Calculated properties

MnCo2PdNi4 in P-4m2 by SevenNet-l3i5 (machine-learned potential) → volume 11.6 Å³/atom